We ran r²SCAN+rVV10 on orthorhombic germanium monosulfide in Pnma (+3% [010]/[100] shear strain) and found that its E(ε) − E(0) is 1.462 meV per atom and its shear stress component is 0.732 GPa.
When CsRbAgSb in Ama2 (biaxial ε$_{∥}$ = +3%, (001) plane) is calculated with DFT-r2SCAN, the E(ε) − E(0) is 7.754 meV per atom and the avg. in-plane stress (+ = tension) is 0.975 GPa.
We ran DFT-r2SCAN on Y$_{2}$ScInN$_{4}$ in Cmmm (-2% uniaxial strain parallel to [010]) and found that its E(ε) − E(0) is 4.386 meV per atom and its tension-positive uniaxial stress is -5.230 GPa.
When wurtzite AlN in P63mc (+2.25% shear strain between [0001] and [11-20]) is calculated with DFT-r2SCAN, the E(ε) − E(0) is 2.028 meV per atom and the shear stress component is 2.773 GPa.
When Si7Ge9 in P3m1 (+0.8% uniaxial strain along [0001]) is calculated with Tersoff (force field), the E(ε) − E(0) is 0.687 meV per atom and the tension-positive uniaxial stress is 1.281 GPa.
When Rb$_{2}$LiIrBr$_{6}$ in P-3m1 (biaxial ε$_{∥}$ = +1.2%, (11-20) plane) is calculated with rev-vdW-DF2, the E(ε) − E(0) is 0.829 meV per atom and the avg. in-plane stress (+ = tension) is 0.360 GPa.
When In$_{3}$AlPAs$_{3}$ in R3m (-1.5% uniaxial strain parallel to [1-100]) is calculated with MACE-MPA-0 (machine-learned potential), the E(ε) − E(0) is 1.275 meV per atom and the tension-positive uniaxial stress is -0.991 GPa.
When Ba$_{2}$SrW$_{2}$O$_{9}$ in R-3m (+1.12% [1-100]/[0001] shear strain) is calculated with DFT-r2SCAN, the E(ε) − E(0) is 0.300 meV per atom and the shear stress component is 0.625 GPa.
We ran DFT-PBEsol on orthorhombic lanthanum tantalate (+1% uniaxial strain parallel to [010]) and found that its E(ε) − E(0) is 0.460 meV per atom and its tension-positive uniaxial stress is 1.088 GPa.
When Ga$_{4}$AlBN$_{6}$ in R3 (-2% uniaxial strain parallel to [0001]) is calculated with DFT-PBEsol, the E(ε) − E(0) is 4.617 meV per atom and the tension-positive uniaxial stress is -7.194 GPa.
We ran DFT-r2SCAN on SnGe$_{4}$SSe$_{4}$ in R3m (-1% uniaxial strain parallel to [0001]) and found that its E(ε) − E(0) is 0.106 meV per atom and its tension-positive uniaxial stress is -0.148 GPa.
When Lu$_{2}$PdAg in P4/mmm (+1% uniaxial strain parallel to [110]) is calculated with MACE-MPA-0 (machine-learned potential), the E(ε) − E(0) is 0.578 meV per atom and the tension-positive uniaxial stress is 0.863 GPa.
When 4H-silicon carbide in P6$_{3}$mc (biaxial ε$_{∥}$ = -0.5%, (10-10) plane) is calculated with DFT-PBEsol, the E(ε) − E(0) is 1.130 meV per atom and the avg. in-plane stress (+ = tension) is -2.789 GPa.
We ran PET-OMAD-S (machine-learned potential) on PdAlTe$_{4}$ in C2/m (biaxial ε$_{∥}$ = -0.8%, (001) plane) and found that its E(ε) − E(0) is 1.138 meV per atom and its avg. in-plane stress (+ = tension) is -0.898 GPa.
When PbSnTe$_{2}$ in R3m (-1.2% uniaxial strain parallel to [1-100]) is calculated with DFT-PBEsol, the E(ε) − E(0) is 0.576 meV per atom and the tension-positive uniaxial stress is -0.426 GPa.
When Sc$_{4}$AsSb$_{2}$Bi in P2/m (biaxially strained by -3.6% in the (001) plane, cell otherwise fixed) is calculated with PET-OMAD-S (machine-learned potential), the E(ε) − E(0) is 32.35 meV per atom and the avg. in-plane stress (+ = tension) is -6.521 GPa.
We ran PET-OMat-S (machine-learned potential) on MgZrN$_{2}$ in R-3m (biaxial ε$_{∥}$ = -2%, (0001) plane) and found that its E(ε) − E(0) is 14.26 meV per atom and its avg. in-plane stress (+ = tension) is -10.04 GPa.
When LT-TiPtGe (+0.75% uniaxial strain parallel to [110]) is calculated with DFT-r2SCAN, the E(ε) − E(0) is 0.576 meV per atom and the tension-positive uniaxial stress is 1.411 GPa.
We ran DFT-PBEsol on CsSiS$_{3}$ in P-1 (+0.75% uniaxial strain parallel to [100]) and found that its E(ε) − E(0) is 0.389 meV per atom and its tension-positive uniaxial stress is 0.600 GPa.
When zinc-blende boron nitride (+2.25% [110]/[001] shear strain) is calculated with PET-OMat-S+D3(BJ) (machine-learned potential), the E(ε) − E(0) is 3.695 meV per atom and the shear stress component is 9.418 GPa.
We ran DFT-r2SCAN on BeZn$_{3}$Te$_{4}$ in R3m (+4.5% [1-100]/[0001] shear strain) and found that its E(ε) − E(0) is 4.350 meV per atom and its shear stress component is 1.155 GPa.
We ran DFT-PBEsol on Cd2Zn3S2Se3 in R3m (+1% biaxial strain in the (11-20) plane) and found that its E(ε) − E(0) is 1.565 meV per atom and its avg. in-plane stress (+ = tension) is 1.077 GPa.
We ran r²SCAN+SOC on Pt$_{3}$Pd in I4/mmm (biaxial ε$_{∥}$ = +3%, (001) plane) (remark: doubtful) and found that its E(ε) − E(0) is 13.79 meV per atom.
We ran MACE-MPA-0 (machine-learned potential) on CaMgPO4F in C2/c (+1.12% shear strain between [100] and [010]) and found that its E(ε) − E(0) is -0.290 meV per atom and its shear stress component is 0.188 GPa.
We ran DFT-PBEsol on CsC2O2 in C2/m (-2.4% uniaxial strain along [010]) and found that its E(ε) − E(0) is 0.919 meV per atom and its tension-positive uniaxial stress is -0.656 GPa.
We ran DFT-PBEsol on SrZn$_{2}$F$_{6}$ in C2/m (biaxial ε$_{∥}$ = -1.2%, (001) plane) and found that its E(ε) − E(0) is 1.186 meV per atom and its avg. in-plane stress (+ = tension) is -1.085 GPa.
When Hg$_{2}$STe in P-4m2 (biaxially strained by +3% in the (001) plane, cell otherwise fixed) is calculated with CHGNet 0.3.0 (machine-learned potential), the E(ε) − E(0) is 13.19 meV per atom and the avg. in-plane stress (+ = tension) is 2.130 GPa.
We ran r²SCAN+D3(BJ) on Al$_{4}$P$_{2}$AsSb in R3m (biaxial ε$_{∥}$ = +3%, (0001) plane) and found that its E(ε) − E(0) is 20.75 meV per atom and its avg. in-plane stress (+ = tension) is 4.645 GPa.
When ScAlN$_{2}$ in I4$_{1}$/amd (biaxial ε$_{∥}$ = +1.5%, (001) plane) is calculated with PET-OMAD-S (machine-learned potential), the E(ε) − E(0) is 5.389 meV per atom and the avg. in-plane stress (+ = tension) is 5.674 GPa.
We ran DFT-PBEsol on Al2CO in I-42d (-1% uniaxial strain along [100]) and found that its E(ε) − E(0) is 0.292 meV per atom and its tension-positive uniaxial stress is -0.771 GPa.
We ran PBEsol+D3 on Cs3F2Br in P-3m1 (-4.5% biaxial strain in the (10-10) plane, other dimensions held) and found that its E(ε) − E(0) is 24.01 meV per atom and its avg. in-plane stress (+ = tension) is -3.130 GPa.
When wurtzite-stannite Cu$_{2}$CdSiSe$_{4}$ (-1% uniaxial strain parallel to [100]) is calculated with PET-OMat-S (machine-learned potential), the E(ε) − E(0) is 0.454 meV per atom and the tension-positive uniaxial stress is -0.636 GPa.